Simulation summary

With GGA-PBEsol, we obtain for Zn-Si co-doped wurtzite Al$_{0.75}$Sc$_{0.25}$N with 2.08% Zn and 2.08% Si on the cation sites (σ = 0, single SQS configuration, Al$_{34}$Sc$_{12}$SiZnN$_{48}$) (remark: the same calculation in r2SCAN+rVV10 missed its lab check) a basal-plane high-frequency permittivity ε$_∞$,11, 3 ∥ c of 5.25 and an ε∞ (E ∥ c) of 5.52. With r²SCAN, we obtain for Mg-Zr co-doped wurtzite AlN with 8.33% Mg and 8.33% Zr on the cation sites ((0001) film, equibiaxial strain -3%, one SQS realization, cell contents Al$_{40}$Mg$_4$Zr$_4$N$_{48}$) (remark: the same calculation in r2SCAN+rVV10 missed its lab check) a basal-plane high-frequency permittivity ε$_∞$,11, 3 ∥ c of 4.53 and an ε∞ (E ∥ c) of 4.80. Calculations on wurtzite GaN with Be on 16.7% of the cation sites and Ti on 16.7% of the cation sites (stress-free, one quasi-random Ga32Be8Ti8N48 cell) with LDA (remark: the same calculation in r2SCAN+rVV10 missed its lab check) yield a basal-plane high-frequency permittivity ε$_∞$,11, 3 ∥ c of 6.40 and an ε∞ (E ∥ c) of 6.74. Calculations on boron-doped wurtzite Al$_{0.75}$Sc$_{0.25}$N (12.5% of cation sites) (σ = 0, single SQS configuration, Al$_{30}$Sc$_{12}$B$_6$N$_{48}$) with HSE (remark: the same calculation in r2SCAN+rVV10 missed its lab check) yield a basal-plane high-frequency permittivity ε$_∞$,11, 3 ∥ c of 4.77 and an ε∞ (E ∥ c) of 4.95. Calculations on Zn-Ti co-doped wurtzite AlN with 8.33% Zn and 8.33% Ti on the cation sites ((0001) film, equibiaxial strain -2%, one SQS realization, cell contents Al$_{40}$Zn$_4$Ti$_4$N$_{48}$) with r²SCAN (remark: the same calculation in r2SCAN+rVV10 missed its lab check) yield a basal-plane high-frequency permittivity ε$_∞$,11, 3 ∥ c of 4.65 and an ε∞ (E ∥ c) of 5.07. With LDA, we obtain for Mg-Hf co-doped wurtzite AlN with 16.7% Mg and 16.7% Hf on the cation sites ((0001) film, equibiaxial strain 0%, one SQS realization, cell contents Al$_{32}$Mg$_8$Hf$_8$N$_{48}$) (remark: the same calculation in r2SCAN+rVV10 missed its lab check) a basal-plane high-frequency permittivity ε$_∞$,11, 3 ∥ c of 5.14 and an ε∞ (E ∥ c) of 5.44. Calculations on wurtzite AlN with In on 16.7% of the cation sites and Y on 16.7% of the cation sites (stress-free, one quasi-random Al32In8Y8N48 cell) with LDA (remark: the same calculation in r2SCAN+rVV10 missed its lab check) yield a basal-plane high-frequency permittivity ε$_∞$,11, 3 ∥ c of 5.49 and an ε∞ (E ∥ c) of 5.66. With r²SCAN, we obtain for gadolinium-doped wurtzite Al$_{0.83}$Sc$_{0.17}$N (16.7% of cation sites) (σ = 0, single SQS configuration, Al$_{32}$Sc$_8$Gd$_8$N$_{48}$) (remark: the same calculation in r2SCAN+rVV10 missed its lab check) a basal-plane high-frequency permittivity ε$_∞$,11, 3 ∥ c of 5.20 and an ε∞ (E ∥ c) of 5.32. Calculations on Mg-Si co-doped wurtzite Al$_{0.67}$Sc$_{0.33}$N with 8.33% Mg and 8.33% Si on the cation sites (σ = 0, single SQS configuration, Al$_{24}$Sc$_{16}$Si$_4$Mg$_4$N$_{48}$) with GGA-PBEsol (remark: the same calculation in r2SCAN+rVV10 missed its lab check) yield a basal-plane high-frequency permittivity ε$_∞$,11, 3 ∥ c of 5.43 and an ε∞ (E ∥ c) of 5.76. Calculations on wurtzite-structure GaN with 6.25% anion-site occupancy by oxygen and 2.08% charge-compensating metal-site vacancies (unstrained Ga$_{47}$N$_{45}$O$_3$ supercell) with r²SCAN+rVV10 (remark: this method missed its lab check) yield a basal-plane high-frequency permittivity ε$_∞$,11, 3 ∥ c of 5.25 and an ε∞ (E ∥ c) of 5.39. Calculations on wurtzite GaN with Er on 16.7% of the cation sites (stress-free, one quasi-random Ga40Er8N48 cell) with LDA (remark: the same calculation in r2SCAN+rVV10 missed its lab check) yield a basal-plane high-frequency permittivity ε$_∞$,11, 3 ∥ c of 6.07 and an ε∞ (E ∥ c) of 6.20. With HSE, we obtain for wurtzite GaN with Li on 2.08% of the cation sites and Zr on 4.17% of the cation sites (stress-free, one quasi-random Ga45Zr2LiN48 cell) (remark: the same calculation in r2SCAN+rVV10 missed its lab check) a basal-plane high-frequency permittivity ε$_∞$,11, 3 ∥ c of 5.19 and an ε∞ (E ∥ c) of 5.34.